| crystal | system | theory | remark | result |
|---|---|---|---|---|
| reaction HfCp2(NH)Cl* → HfCp2(NH)* + Cl* on Hf/N-terminated HfN(100) | - | harmonic transition-state theory on rev-vdW-DF2 | this method missed its lab check on barriers; an adsorbate's ring lies on the surface, and has nearly left its metal | log10 of the reverse rate coefficient in s⁻¹ per surface site at 300 °C, for unit coverages of the reacting species 6.4 |
| reaction Ir(C2H4)2(Cp)* → Ir(C2H4)2* + (Cp)* on Ir(100) | - | harmonic transition-state theory on rev-vdW-DF2 | this method missed its lab check on barriers; a bond is so stretched that an adsorbate may be little more than its pieces; DFT didn't follow the whole path | log10 of the reverse rate coefficient in s⁻¹ per surface site at 300 °C, for unit coverages of the reacting species -25.2 |
| SiH3CH3* → SiH2CH3* + H* on the Ni/Si-terminated NiSi(010) surface (lattice parameters b < a < c) | - | harmonic transition-state theory on RPBE//rev-vdW-DF2 | a bond is so stretched that an adsorbate may be little more than its pieces; the barrier may be too low, as DFT didn't follow the whole path | log10 of the reverse rate coefficient in s⁻¹ per surface site at 300 °C, for unit coverages of the reacting species 6.1 |
| the reaction HI* → H* + I* on Rh(111) precovered with 7.0 Cl per nm² | 1.01 nm² cell | harmonic transition-state theory on r2SCAN+rVV10//rev-vdW-DF2 | the same calculation in rev-vdW-DF2 missed its lab check on clean surfaces' barriers; the slab's lower magnetic state isn't used | log10 of the reverse rate coefficient in s⁻¹ per surface site at 300 °C, for unit coverages of the reacting species 3.9 |
| CH4(ads) → CH3(ads) + H(ads) on Si-terminated Mo3Si(110) at a CH3 precoverage of 7.4 nm⁻² | simulation cell of 1.35 nm² in the surface plane | harmonic transition-state theory on r2SCAN+rVV10//rev-vdW-DF2 | the same calculation in rev-vdW-DF2 missed its lab check on clean surfaces' barriers; the layer rearranges into a lower form than its reference; the layer has a lower arrangement that the search missed; the barrier may be too high, as the path starts above the reactants' lowest state; the layer rearranges into a higher form than its reference, and a lower one may exist | log10 of the reverse rate coefficient in s⁻¹ per surface site at 300 °C, for unit coverages of the reacting species 9.2 |
| SiH2I2* dissociating to SiHI2* + H* on Co/Si-terminated CoSi(100) at 0.6 iPr-dad/nm² | 1.56 nm² cell, iPr-dad: 1,4-diisopropyl-1,4-diazabutadiene | harmonic transition-state theory on optB88-vdW//rev-vdW-DF2 | the same calculation in rev-vdW-DF2 missed its lab check on clean surfaces' barriers; an adsorbed state may be short-lived | log10 of the reverse rate coefficient in s⁻¹ per surface site at 300 °C, for unit coverages of the reacting species 7.4 |
| reaction Br2* → 2 Br* on Mo/Si-terminated tetragonal MoSi2(110) | - | harmonic transition-state theory on rev-vdW-DF2 | this method missed its lab check on barriers; no saddle, as the path falls straight to the products; a reactant or product has no intact minimum | log10 of the reverse rate coefficient in s⁻¹ per surface site at 300 °C, for unit coverages of the reacting species -9.8 |
| surface reaction HCOOH_ads → HCOO_ads + H_ads on Ru(0001) with 2.9 × 10¹⁴ cm⁻² of preadsorbed CH2CHCH2 | simulation cell of 1.02 nm² in the surface plane | harmonic transition-state theory on rev-vdW-DF2 | this method missed its lab check on clean surfaces' barriers | log10 of the reverse rate coefficient in s⁻¹ per surface site at 300 °C, for unit coverages of the reacting species 1.9 |
| the reaction SiH2Cl2* → SiHCl2* + H* on Si-terminated NbSi2(10-12) precovered with 7.8 CH3O per nm² | 1.53 nm² cell | harmonic transition-state theory on RPBE//rev-vdW-DF2 | the surface itself rearranges; the saddle has no imaginary mode on a rigid slab; the layer rearranges into a higher form than its reference, and a lower one may exist | log10 of the reverse rate coefficient in s⁻¹ per surface site at 300 °C, for unit coverages of the reacting species 7.0 |
| reaction Zn(iPr-amd)(C2H5)* → Zn(iPr-amd)* + C2H5* on Cu(111) | iPr-amd: N,N'-diisopropylacetamidinate | harmonic transition-state theory on RPBE//rev-vdW-DF2 | - | log10 of the reverse rate coefficient in s⁻¹ per surface site at 300 °C, for unit coverages of the reacting species -0.4; log10 of the probability of reaction per surface impingement from the gas at 300 °C -20.7 |
| SiH3–H bond-breaking step SiH4* → SiH3* + H* on Si-terminated TaSi2(10-12) with 3.9 N(CH3)2 nm⁻² preadsorbed | simulation cell of 1.53 nm² in the surface plane | harmonic transition-state theory on r2SCAN+rVV10//rev-vdW-DF2 | the same calculation in rev-vdW-DF2 missed its lab check on clean surfaces' barriers; the surface itself rearranges; the layer rearranges into a higher form than its reference, and a lower one may exist | log10 of the reverse rate coefficient in s⁻¹ per surface site at 300 °C, for unit coverages of the reacting species 7.4 |
| CHC(ads) → CH(ads) + C(ads) on the mixed Al/Cu-terminated θ-CuAl2(101) surface | - | harmonic transition-state theory on rev-vdW-DF2 | this method missed its lab check on barriers; the surface itself rearranges; the saddle has no imaginary mode on a rigid slab | log10 of the reverse rate coefficient in s⁻¹ per surface site at 300 °C, for unit coverages of the reacting species 6.3 |
| CH3CH2I* → CH2CH2I* + H* on Mo(110) already carrying 5.3 × 10¹⁴ Br adatoms/cm² | simulation cell of 1.12 nm² in the surface plane | harmonic transition-state theory on rev-vdW-DF2 | this method missed its lab check on clean surfaces' barriers; the layer rearranges into a higher form than its reference, and a lower one may exist; an adsorbed state may be short-lived; the saddle is mainly another motion than the bond's breaking; further bonds break past the saddle | log10 of the reverse rate coefficient in s⁻¹ per surface site at 300 °C, for unit coverages of the reacting species 11.9 |
| the reaction Si3H8* → SiH3SiH2SiH2* + H* on Si-terminated IrSi(011) (axes b < a < c) precovered with 7.6 Si per nm² | 1.57 nm² cell | harmonic transition-state theory on RPBE//rev-vdW-DF2 | - | log10 of the reverse rate coefficient in s⁻¹ per surface site at 300 °C, for unit coverages of the reacting species 2.0; log10 of the probability of reaction per surface impingement from the gas at 300 °C -11.3 |
| reaction CO* → C* + O* on Si-terminated tetragonal WSi2(112) precovered with 14.5 Si per nm² | simulation cell of 1.24 nm² in the surface plane | harmonic transition-state theory on optB88-vdW//rev-vdW-DF2 | the same calculation in rev-vdW-DF2 missed its lab check on clean surfaces' barriers; the surface itself rearranges; the layer rearranges into a lower form than its reference; an adsorbed state may be short-lived; the search may have missed a lower arrangement of the layer | log10 of the reverse rate coefficient in s⁻¹ per surface site at 300 °C, for unit coverages of the reacting species -10.0 |